Simulation summary

At the r2SCAN + SOC level, B2 GaRh (space group Pm-3m, No. 221) (remark: The undoped crystal's own electrons and holes change the coefficient by 10 μV/K or more up to 10²¹ per cm³ at 300 K, up to 10²¹ at 600 K and up to 10²¹ at 900 K, and the second set's often at heavier doping and lower temperature too. Those values, of which some even have their sign reversed, hang on the overlap, and on giving electrons and holes the same relaxation time. HSE06 gives these bands no gap) shows a undoped conductivity over relaxation time (300 K) of 560 ×10¹⁸ per Ω m s, a undoped conductivity over relaxation time (600 K) of 560 ×10¹⁸ per Ω m s and a undoped conductivity over relaxation time (900 K) of 560 ×10¹⁸ per Ω m s. According to r2SCAN+rVV10, lead selenide (space group Cm, No. 8) (300 K) has a lattice thermal conductivity within one 100 nm grain (a) of 0.52 W/(m K), a lattice thermal conductivity within one 100 nm grain (b) of 0.81 W/(m K) and a lattice thermal conductivity within one 100 nm grain (c) of 0.62 W/(m K). At the r2SCAN+U and HSE06 level, AsCuNi2O6 (space group R3, No. 146) shows an elastic constant (C15) of 0.6 GPa. At the DFT (r2SCAN) level, NdOPZn (space group R-3m, No. 166) shows a highest phonon frequency of 533 cm-1, a highest longitudinal phonon frequency at gamma of 532 cm-1, a mean phonon frequency of 233 cm-1, a Debye temperature of the mean phonon frequency of 446 K, a widest phonon gap of 21 cm-1 and a zero point energy of 43.3 meV/atom. At the r2SCAN + SOC level, holes in CNTh (space group C2/m, No. 12) shows a Seebeck coefficient at 300 K (doping 1e+18 per cm³) of 624 μV/K, a Seebeck coefficient at 300 K (doping 1e+19 per cm³) of 426 μV/K, a Seebeck coefficient at 300 K (doping 1e+20 per cm³) of 228 μV/K and a Seebeck coefficient at 300 K (doping 1e+21 per cm³) of 54 μV/K. At the DFT (r2SCAN) level, magnesium orthosilicate (space group Cmc21, No. 36) shows a switching barrier upper bound of 18.1 meV/atom, a polar well depth upper bound of 8.9 meV/atom, an ideal switching field upper bound of 16.8 MV/cm and a non-polar reference's energy above the crystal of 18.1 meV/atom. At the r2SCAN+U level, cobalt carbonate (space group Pnma, No. 62) (remark: without LO-TO splitting) shows a highest zone-center phonon frequency of 1531 cm-1. At the r2SCAN + SOC level, GeSe5Sn4 (space group I4, No. 79) (remark: The undoped crystal's own electrons and holes change the coefficient by 10 μV/K or more up to 10¹⁹ per cm³ at 600 K and up to 10²⁰ at 900 K, and the second set's often at heavier doping and lower temperature too. Those values hang on the gap, and on giving electrons and holes the same relaxation time. r2SCAN usually makes a gap too narrow. HSE06 gives these bands a gap of 0.34 eV) shows a undoped Seebeck coefficient (300 K) of -70 μV/K, a undoped Seebeck coefficient (600 K) of -27 μV/K and a undoped Seebeck coefficient (900 K) of 0 μV/K. At the DFT (r2SCAN) level, Cu3VTe2S2 (space group Cmm2) shows a largest longitudinal e of 0.21 C/m², a largest longitudinal d of 4.4 pC/N, a largest shear d of 9.2 pC/N, a size of hydrostatic d of 1.9 pC/N, a largest longitudinal g of 55.7 mV m/N and a largest thickness coupling k2 of 0.8 %. At the DFT (r2SCAN) level, AlSiP (space group P3m1) shows a powder d of 16.3 pm/V, a largest d with pump and harmonic polarised alike of 34.7 pm/V and a Miller ratio of 0.033 pm/V. At the r2SCAN+rVV10 level, ZnBeTe2 (space group Pmn21) (at 300 K) shows a lattice thermal conductivity (a) of 20 W/(m K), a lattice thermal conductivity (b) of 15 W/(m K) and a lattice thermal conductivity (c) of 16 W/(m K). At the r2SCAN+rVV10 level, BiScSe3 (space group R3m) shows a formation energy of -1.17 eV/atom. At the DFT (r2SCAN) level, GeO2 (space group I-4m2) shows a vibrational free energy (50 K) of 79 meV/atom, a vibrational free energy (100 K) of 77 meV/atom, a vibrational free energy (200 K) of 67 meV/atom, a vibrational free energy (298 K) of 51 meV/atom, a vibrational free energy (600 K) of -33 meV/atom and a vibrational free energy (1000 K) of -198 meV/atom. At the hybrid DFT (HSE06) level, cesium metaphosphate (space group Pnma, No. 62) shows an electronic permittivity of 2.27, a refractive index of 1.51, a birefringence of 0.013, a reflectance below the gap of 0.041 and an electronic polarisability of 7.05 Å³ per formula unit. According to r2SCAN + SOC, holes in F2O3Sr2Ti (space group P4/nmm, No. 129) has a Seebeck coefficient at 300 K (doping 1e+18 per cm³) of 595 μV/K, a Seebeck coefficient at 300 K (doping 1e+19 per cm³) of 397 μV/K, a Seebeck coefficient at 300 K (doping 1e+20 per cm³) of 199 μV/K and a Seebeck coefficient at 300 K (doping 1e+21 per cm³) of 38 μV/K. At the DFT (r2SCAN) level, liberite (lithium beryllium silicate) (600 K) shows a median free path (heat carriers) of 31 nm, a median speed (heat carriers) of 4.9 km/s and a median lifetime (heat carriers) of 5.5 ps.